compound	symmetry	functional	energy of formation [eV per atom]
Ca₃LaCu₃O₆Cl₂	I4mm, no. 107	r2SCAN+rVV10	-2.32
ScV₃O₉	P-1, no. 2	r2SCAN+U	-2.62
MnRuGa2	I4/mmm	r2SCAN meta-GGA	-0.31
Zr4AlC2	P63/mmc	r2SCAN meta-GGA	-0.73